Calculated properties

tetragonal ZrSiO4 (space group I41/amd), complex formed by a substitutional P impurity at the Si site and a substitutional Y impurity at the Zr site, charge +1, spin 1/2, about Cs symmetry, nucleus: Zr with 8 O at 2.06 to 2.28 Å, 2.28 Å from the atom with the most spin by PBEsol on HSE06 geometries (remark: the isotropic part lacks core polarization) => ⁹¹Zr anisotropic hyperfine coupling constant b (A∥ = a + 2b) 0.17 MHz
ZrHfO4 (space group Pc), complex formed by a substitutional N impurity at the O site and a substitutional Sc impurity at the Hf site, polar orthorhombic phase, Hf and Zr in alternate (001) planes, charge +1, spin 1/2, on the O site with 2 Hf and 1 Zr at a mean 2.11 Å, about C1 symmetry, nucleus: Zr with 7 O at 2.04 to 2.44 Å, 3.25 Å from the atom with the most spin by r2SCAN on HSE06 geometries (remark: the isotropic part lacks core polarization; in a test radical the isotropic part was over 25% off the all-electron value) => ⁹¹Zr anisotropic hyperfine coupling constant b (A∥ = a + 2b) -2.13 MHz
m-ZrO2, complex formed by a substitutional Ta impurity at the Zr site and a H interstitial, charge +1, spin 1/2, about C1 symmetry, nucleus: Zr with 7 O at 2.05 to 2.28 Å, 3.43 Å from the atom with the most spin by PBEsol on HSE06 geometries (remark: hardly checked against measurements for such a metal; this charge is never the stable one; the isotropic part lacks core polarization) => ⁹¹Zr anisotropic hyperfine coupling constant b (A∥ = a + 2b) -0.36 MHz
cubic Y2O3 (space group Ia-3), Hf on Y's site next to Zr on Y's site, charge +1, spin 1/2, on the Y site with 6 O at a mean 2.28 Å and the Y site with 6 O at a mean 2.28 Å, about C1 symmetry, nucleus: Zr with 6 O at 2.11 to 2.26 Å, part of the defect and with the most spin by DD-PBE0 on HSE06 geometries (remark: hardly checked against measurements for such a metal; the orbital term is left out, and may be large; the isotropic part lacks core polarization) => ⁹¹Zr anisotropic hyperfine coupling constant b (A∥ = a + 2b) -11.2 MHz
monoclinic HfO2 (space group P21/c), complex formed by a substitutional N impurity at the O site and a substitutional Zr impurity at the Hf site, charge +2, spin 1/2, on the O site with 3 Hf at a mean 2.08 Å, about C1 symmetry, nucleus: Zr with 6 O at 2.04 to 2.28 Å and 1 N at 2.15 Å, part of the defect, 2.15 Å from the atom with the most spin by DD-PBE0 on HSE06 geometries (remark: the isotropic part lacks core polarization) => ⁹¹Zr anisotropic hyperfine coupling constant b (A∥ = a + 2b) -1.03 MHz
α-Al2O3 (space group R-3c), Zr on Al's site next to Zr on Al's site, charge -1, spin 1/2, about Ci symmetry, nucleus: Zr with 6 O at 2.07 to 2.23 Å, part of the defect and with the most spin, mean of 2 alike by PBEsol on HSE06 geometries (remark: hardly checked against measurements for such a metal; the orbital term is left out, and may be large; the isotropic part lacks core polarization) => ⁹¹Zr anisotropic hyperfine coupling constant b (A∥ = a + 2b) 12.0 MHz
low quartz (SiO2), complex formed by a substitutional Zr impurity at the Si site and an O interstitial, charge -1, spin 1/2, about C1 symmetry, nucleus: Zr with 5 O at 1.95 to 2.06 Å, part of the defect, 2.06 Å from the atom with the most spin by r2SCAN on HSE06 geometries (remark: the isotropic part lacks core polarization; in a test radical the isotropic part was over 25% off the all-electron value) => ⁹¹Zr anisotropic hyperfine coupling constant b (A∥ = a + 2b) 0.98 MHz
w-AlN, complex formed by a substitutional Zr impurity at the Al site and a N interstitial, charge -1, spin 1/2, about C1 symmetry, nucleus: Zr with 5 N at 2.04 to 2.13 Å, part of the defect, 2.04 Å from the atom with the most spin by HSE06 hybrid DFT (remark: this charge is never the stable one; the isotropic part lacks core polarization) => ⁹¹Zr anisotropic hyperfine coupling constant b (A∥ = a + 2b) 1.41 MHz
bixbyite In2O3 (space group Ia-3), complex formed by a substitutional Zr impurity at the In site and an O interstitial, charge 0, spin 1/2, on the In site with 6 O at a mean 2.19 Å, about C1 symmetry, nucleus: Zr with 7 O at 2.01 to 2.23 Å, part of the defect, 2.01 Å from the atom with the most spin by r2SCAN on HSE06 geometries (remark: this charge is never the stable one; the isotropic part lacks core polarization; in a test radical the isotropic part was over 25% off the all-electron value) => ⁹¹Zr anisotropic hyperfine coupling constant b (A∥ = a + 2b) 0.59 MHz